{"compound": "Li2InAl", "space_group": "R-3m", "system": "(0001) surface", "method": "r2SCAN meta-GGA", "work function [eV]": 3.29}
{"compound": "Fe4CoNi2", "space_group": "R-3m", "system": "(10-17) surface", "method": "r2SCAN meta-GGA", "work function [eV]": 4.83}